DFT results

We ran DFT (PBEsol) on Ti₂Co₂NiSi₄(112̄0) in #156 (3.7 Å thick) and found that its mean NN distance is 2.214 Å, its slab thickness between the outermost nuclei is 2.562 Å and its closest atom–atom distance is 2.150 Å.
We ran PBE+D3(BJ) on an ultrathin sheet of InAlS₃ in #8 (1 ML) (remark: doubtful) and found that its ionization energy is 6.50 eV.
We ran DFT-LDA on a neutral F interstitial defect (Fᵢ) in Ge₇Si in #156 (Si-rich environment, 32 atoms per supercell) (remark: doubtful: it includes the strain energy of another functional's geometry) and found that its defect formation enthalpy ΔHf is -2.71 eV.
We ran rev-vdW-DF2 on an ultrathin sheet of InAlSeTe in #156 (3 monolayers) and found that its mean NN distance is 2.668 Å, its distance between the outermost atomic planes is 22.37 Å and its average interlayer distance d is 8.548 Å.
We ran rigid-ion Morse (force field) on SnSiO₄(010) in #18 (4.9 Å thick) and found that its surface energy γ is 1.88 J/m^2.
We ran MACE-MPA-0 (machine-learned potential) on h-tungsten(VI) oxide(112̄0) in #191 (8.7 Å thick) and found that its surface energy γ is 1.38 J/m^2.
When a substitutional Zn impurity at the Ga site (Zn_Ga) in Ti₂Ga in #194 (1-in-12 replacement) is calculated with DFT-LDA, the electronic density of states near the Fermi level (within about 0.4 eV) is 1.057 states/eV per atom.
When AlInGa₄P₄As₂(010) in #8 (17.8 Å thick) is calculated with DFT (PBEsol), the surface energy γ is 0.83 J/m^2.
When a neutral O vacancy (5-fold site) in orthorhombic LaScO3 in Pnma (40-atom cell, from the pure elements) is calculated with r2SCAN meta-GGA (remark: doubtful: it includes the strain energy of another functional's geometry), the defect formation enthalpy ΔHf is 6.91 eV.
When In₂PSb in #160 is calculated with DFT (PBE), the electronic density of states near the Fermi level (within about 0.4 eV) is 0.080 states/eV per atom, the Hill-averaged shear modulus GH is 22.51 GPa, the aggregate Young's modulus Y (VRH) is 57.84 GPa, the C11 is 77.37 GPa, the C12 is 29.94 GPa and the C13 is 25.07 GPa.
We ran PET-OMat-S (machine-learned potential) on Fe₂Co₃Ga in #123 and found that its cell volume per atom is 11.7 Å³ per atom.
We ran MS2 on a (001) film of SiO2 (about 9 Å thick, with S for the outermost O) and found that its ionization energy is 7.31 eV.
When NbMo2 in Fmmm is calculated with DFT (PBEsol), the K0 is 250 GPa.
We ran PBE+D3(BJ) on a substitutional As impurity at the Se site (As_Se) in Hf₃S₄Se₂ in #164 (1-in-8 replacement) and found that its length of lattice vector a is 3.627 Å, its unit cell dimension c is 17.63 Å, its average distance from the impurity site to the 3 nearest atoms is 2.714 Å and its volume change per atom is -0.606 %.
When a substitutional Pb impurity at the Ga site (Pb_Ga) in In₃GaAs₂Sb₂ in #156 (1-in-4 replacement) is calculated with DFT (PBEsol), the length of lattice vector a is 4.426 Å, the unit cell dimension c is 14.43 Å, the average distance from the impurity site to the 4 nearest atoms is 2.843 Å and the volume change per atom is 2.017 %.
We ran RPBE on a neutral F interstitial in CoF2 in P42/mnm (24-atom cell, Co-rich) (remark: doubtful: it includes the strain energy of another functional's geometry) and found that its defect formation enthalpy ΔHf is 1.82 eV.
We ran BLYP on Ni₃Cu₂Ag₃Sn₄ in #10 (remark: doubtful: it relaxed to a cell whose proportions differ from the given one's by over 8%) and found that its theoretical electronic band gap is 0.00 eV.
When a neutral Ta-on-Nb antisite defect (Ta_Nb) (site 1 of 3) in TaNb₃N₄ in #25 (vs. pure elements, 32 atoms/cell) is calculated with revPBE (remark: doubtful: it includes the strain energy of another functional's geometry), the defect formation enthalpy ΔHf is 0.02 eV.
We ran DFT (PBEsol) on β-NaFeO2-type magnesium silicon nitride(100) (7.9 Å thick) and found that its ionization energy is 4.85 eV.
When Zn₂SSe in #115 (-0.8% biaxial strain in the (001) plane) is calculated with HSE06@PBE, the theoretical widest DOS gap near the Fermi level EF is 2.738 eV and the theoretical electronic gap between occupied and empty levels is 2.738 eV.
When Al₉In₃S₁₄ in #6 is calculated with DFT (PBEsol), the average distance between In and its 4 nearest neighbours is 2.887 Å and the average distance between Al and its 4 nearest neighbours is 2.401 Å.
We ran DFT (PBEsol) on Cl substituting for S in Li3NbS4 in P-43m (1 in 16) and found that its M_tot per cell is 0.998 μ_B and its maximum site-projected spin moment is 0.530 μ_B.
When aluminum antimonide(110) (8.8 Å thick) is calculated with PBEsol+D3, the ionization energy is 4.75 eV. In experiments on it, the ionisation energy is 5.22 eV (single crystal, (110) face, 2e+17 carriers per cm³, 300 K, p-type, photoemission threshold).
We ran PBE+D3 on Sr₂Bi(100) in #139 (5.0 Å thick) and found that its EA is 1.90 eV.